Calculated properties

formula & symmetry & case & method & result \\
\hline
Hf2ZrNbN4 & P-6m2 & - & PET-MAD-S 1.6 (machine-learned potential) & bulk modulus 231 GPa \\
RbSO2F & P21/m & +2% biaxial strain in the (001) plane, other dimensions held & GGA-PBEsol & mean distance to the nearest neighbour 1.834 Å; shortest distance from S to its first shell of neighbours 1.478 Å; longest distance from S to its first shell of neighbours 1.478 Å \\